Calculated properties

With r2SCAN, we obtain for orthorhombic BCoMo [Pnma] a resistivity × MFP, worst axis of 44.2 ×10⁻¹⁶ Ω m².
With r2SCAN, we obtain for tetragonal HfInScZr [P4/nmm] a resistivity × MFP, worst axis of 29.2 ×10⁻¹⁶ Ω m².
Calculations on monoclinic GeNi3P [Cm] with r2SCAN yield a resistivity × MFP, worst axis of 18.8 ×10⁻¹⁶ Ω m².
Calculations on tetragonal Ni2Zn5 [P4/mbm] with r2SCAN yield a resistivity × MFP, worst axis of 12.0 ×10⁻¹⁶ Ω m².
With r2SCAN, we obtain for orthorhombic B10RuTh2 [Pbam] a resistivity × MFP, worst axis of 30.5 ×10⁻¹⁶ Ω m².
With r2SCAN, we obtain for monoclinic CuNNi4 [C2/c] a resistivity × MFP, worst axis of 21.2 ×10⁻¹⁶ Ω m².
Calculations on orthorhombic Mn2Pd3Pt3 [Pmmm] with r2SCAN yield a resistivity × MFP, worst axis of 22.0 ×10⁻¹⁶ Ω m².
With r2SCAN, we obtain for Pd6PtCu5 [P2/m] a resistivity × MFP, worst axis of 18.4 ×10⁻¹⁶ Ω m².
Calculations on tetragonal Au3Cd [I4/mmm] with r2SCAN yield a resistivity × MFP, worst axis of 15.5 ×10⁻¹⁶ Ω m².
Calculations on tetragonal Co2CrMn [P4/mmm] with r2SCAN yield a resistivity × MFP, worst axis of 12.5 ×10⁻¹⁶ Ω m² and a degree of transport spin polarisation of -36 %.
Calculations on monoclinic Au4Cu5Mn [C2/m] with r2SCAN yield a resistivity × MFP, worst axis of 13.9 ×10⁻¹⁶ Ω m².
With r2SCAN, we obtain for monoclinic PtScZn3 [P21/m] a resistivity × MFP, worst axis of 42.3 ×10⁻¹⁶ Ω m².
With r2SCAN, we obtain for hexagonal BCeNi4 [P6/mmm] a resistivity × MFP, worst axis of 25.3 ×10⁻¹⁶ Ω m².
With r2SCAN, we obtain for SrIrCuGe2 [I-4m2] a resistivity × MFP, worst axis of 15.4 ×10⁻¹⁶ Ω m².
With r2SCAN, we obtain for orthorhombic Co6Mn5Ru [Cmmm] a resistivity × MFP, worst axis of 14.7 ×10⁻¹⁶ Ω m² and a degree of transport spin polarisation of 63 %.
Calculations on tetragonal MoRh4Zn3 [P4/mmm] with r2SCAN yield a resistivity × MFP, worst axis of 24.5 ×10⁻¹⁶ Ω m².
With r2SCAN, we obtain for monoclinic Rh5Sn [C2/m] a resistivity × MFP, worst axis of 12.0 ×10⁻¹⁶ Ω m².
Calculations on orthorhombic Co3Ga2Y [Cmmm] with r2SCAN yield a resistivity × MFP, worst axis of 44.8 ×10⁻¹⁶ Ω m².
Calculations on tetragonal Ga3Zr [I4/mmm] with r2SCAN yield a resistivity × MFP, worst axis of 16.4 ×10⁻¹⁶ Ω m².
With r2SCAN, we obtain for orthorhombic Ir5Nb3 [Cmmm] a resistivity × MFP, worst axis of 15.1 ×10⁻¹⁶ Ω m².
With r2SCAN, we obtain for monoclinic Nb8RhTi2 [C2/m] a resistivity × MFP, worst axis of 10.2 ×10⁻¹⁶ Ω m².
Calculations on monoclinic BTa4Te5 [C2/m] with r2SCAN yield a resistivity × MFP, worst axis of 118 ×10⁻¹⁶ Ω m².
With r2SCAN, we obtain for monoclinic CoInLa4 [C2/m] a resistivity × MFP, worst axis of 41.5 ×10⁻¹⁶ Ω m².
Calculations on tetragonal Ga4InPd [I4/mcm] with r2SCAN yield a resistivity × MFP, worst axis of 24.3 ×10⁻¹⁶ Ω m².
With r2SCAN, we obtain for tetragonal Co4ScSi2 [P42/mnm] a resistivity × MFP, worst axis of 20.2 ×10⁻¹⁶ Ω m² and a degree of transport spin polarisation of 59 %.
Calculations on CaPt2O6 [P-31m] with r2SCAN yield a resistivity × MFP, worst axis of 42.4 ×10⁻¹⁶ Ω m² and a degree of transport spin polarisation of -100 %.
Calculations on orthorhombic Al4Pd2Sc [Pnma] with r2SCAN yield a resistivity × MFP, worst axis of 47.4 ×10⁻¹⁶ Ω m².
With r2SCAN, we obtain for tetragonal ordered In2.5Ga0.5Sn2 [P4/mmm] a resistivity × MFP, worst axis of 8.14 ×10⁻¹⁶ Ω m².
With r2SCAN, we obtain for tetragonal LaPd4Sr3 [P4/mmm] a resistivity × MFP, worst axis of 27.7 ×10⁻¹⁶ Ω m².
With r2SCAN+rVV10, we obtain for tetragonal BiCaLaO [P4/nmm] a resistivity × MFP, worst axis of 151 ×10⁻¹⁶ Ω m².
Calculations on tetragonal Ca5InZn2 [I4/mcm] with r2SCAN yield a resistivity × MFP, worst axis of 33.0 ×10⁻¹⁶ Ω m² and a degree of transport spin polarisation of -28 %.
With r2SCAN, we obtain for tetragonal Fe3Ni12Rh [P4/mmm] a resistivity × MFP, worst axis of 11.5 ×10⁻¹⁶ Ω m² and a degree of transport spin polarisation of 68 %.